Compound & Space group & System & Functional & Remark & ¹³⁹La Fermi contact hyperfine coupling [MHz] & Anisotropic ¹³⁹La hyperfine coupling constant b (A∥ = a + 2b) [MHz] \\
\hline
hexagonal La2O3 & P-3m1 & Hf on La's site next to interstitial O, charge +2, spin 1/2, about C1 symmetry, nucleus: La with 8 O at 2.34 to 3.14 Å, 4.88 Å from the atom with the most spin & DD-PBE0 on HSE06 geometries & the isotropic part lacks core polarization & 6.23 & 4.55 \\